First-principles data

r2SCAN meta-GGA predicts that Sr2Rh3Zn (space group R-3m) has a Drude plasma energy ħΩ_p of 3.08 eV, an rms band velocity at the Fermi level of 3.83 ×10⁵ m/s, a λ × ρ0 of 21.3 ×10⁻¹⁶ Ω m², a minimum plasma frequency of 1.89 eV, an ωp,max of 3.52 eV and a ρλ along the most favorable axis of 16.5 ×10⁻¹⁶ Ω m². r²SCAN+U predicts that BaCuCrF₇ (space group Cc) has a VB effective density of states at 300 K of 9e+20 cm^-3, a splitting between the top valence band and the next same-spin band of 0.12 eV and a separation of the valence-band edges of the two spin channels of 0.71 eV. r²SCAN+SOC predicts that SrSn₄Se₅ (space group Immm) has an energy separation of the spin-split valence bands of 0.00 meV, a VB spin-splitting coefficient α of 0.00 eV Å, a conduction-band spin splitting Δc of 0.00 meV and a conduction-band spin-splitting coefficient α of 0.00 eV Å. r²SCAN+rVV10 predicts that C8H4CuN2O4 (space group Pnma) has a me* along c of 42 m_0. r2SCAN meta-GGA predicts that LiCm(CO₃)₂ (space group C2/c) has a dNN(C–O) of 1.27 Å, a dNN(Li–O) of 1.86 Å and a Cm–O nearest-neighbor distance of 2.45 Å. r2SCAN meta-GGA gives Sc₃CuAg₂ (space group P4/mmm) a formation energy of -0.26 eV per atom. r2SCAN meta-GGA gives Nb2GaAl (space group P21/m) a formation energy of -0.37 eV per atom. r²SCAN+rVV10 gives Sr₂InGeSe₅ (space group Cmc2₁) a stiffness coefficient c44 of 20.3 GPa, a stiffness coefficient c55 of 31.8 GPa and a stiffness coefficient c66 of 29.1 GPa. r2SCAN meta-GGA gives Zn₇Al₃ (space group C2/m) a volume of 15.0 A^3/atom. r2SCAN meta-GGA predicts that Ca₂RuRh₃Si₄ (space group P4̄m2) has a stiffness coefficient c11 of 245 GPa, a stiffness coefficient c12 of 107 GPa, a stiffness coefficient c13 of 73.4 GPa, a stiffness coefficient c33 of 182 GPa, a stiffness coefficient c44 of 74.2 GPa and a stiffness coefficient c66 of 122 GPa. r²SCAN+U predicts that La₄NiFe₃O₁₂ (space group P1̄) has a ρλ along the worst axis of 166 ×10⁻¹⁶ Ω m² and a spin polarisation of the current of 100 %. r2SCAN meta-GGA predicts that Cs₂NpB₂O₇ (space group C2/c) has a hull distance of 0.0 meV atom⁻¹, a cohesive energy of 5.88 eV per atom, a ρ of 5.08 g cm⁻³ and a DFT+SOC formation energy of -2.725 eV per atom. r2SCAN meta-GGA gives Ta₅GeSi₂ (space group I4/mcm) a calculated band gap of 0.00 eV. r²SCAN+rVV10 predicts that C₂₀H₁₄ClN (space group P1̄) has a stiffness coefficient c11 of 13.7 GPa, a stiffness coefficient c12 of 11.4 GPa, a stiffness coefficient c13 of 4.8 GPa, a stiffness coefficient c22 of 15.2 GPa, a stiffness coefficient c23 of 4.2 GPa and a stiffness coefficient c33 of 25.0 GPa. r²SCAN+U gives CaUF₆ (space group Fm3̄m) a magnetization M of 0.25 μB/atom. r²SCAN+rVV10 gives Re₂BrCl₈ (space group C2/m) a dNN(Re–Cl) of 2.27 Å and a dNN(Re–Br) of 2.70 Å. r²SCAN+rVV10 gives C₁₄H₁₃N₅OZn (space group P1̄) an average partial charge on zinc by Bader partitioning of 1.36 e, an average partial charge on carbon by Bader partitioning of 0.18 e, an average partial charge on oxygen by Bader partitioning of -1.27 e, an average partial charge on nitrogen by Bader partitioning of -0.68 e and an average partial charge on hydrogen by Bader partitioning of 0.06 e. r2SCAN meta-GGA predicts that CaIrPtGa₂ (space group P4/nmm) has a stiffness coefficient c11 of 159 GPa, a stiffness coefficient c12 of 93.3 GPa, a stiffness coefficient c13 of 119 GPa, a stiffness coefficient c33 of 186 GPa, a stiffness coefficient c44 of 37.8 GPa and a stiffness coefficient c66 of 43.3 GPa. HSE06 hybrid DFT gives CoSbTe (space group Pmn2₁) a calculated band gap of 0.00 eV. r2SCAN meta-GGA predicts that lanthanum fluoride sulfide (space group P6₃/mmc) has an average electron effective mass of 0.52 m_0. r2SCAN meta-GGA predicts that SrCu₂In₂ (space group C2/m) has an average partial charge on strontium by Bader partitioning of 1.38 e, an average partial charge on copper by Bader partitioning of -0.52 e and an average partial charge on indium by Bader partitioning of -0.17 e. r2SCAN meta-GGA gives BaRh₄B (space group P6/mmm) an avg. Bader vol. (Ba) of 21.6 Å³, an avg. Bader vol. (Rh) of 17.3 Å³ and an avg. Bader vol. (B) of 7.1 Å³. r2SCAN meta-GGA predicts that MgZrCu₂ (space group Fm3̄m) has a CIELAB lightness L* of 73, an a* of -1, a b* (CIELAB color) of 0.00 and a metric chroma C*ab of 1. r²SCAN+rVV10 predicts that C7H5BrN2 (space group P21/c) has an avg. Bader vol. (C) of 9.8 Å³, an avg. Bader vol. (H) of 5.6 Å³, an avg. Bader vol. (N) of 14.8 Å³ and an avg. Bader vol. (Br) of 35.9 Å³.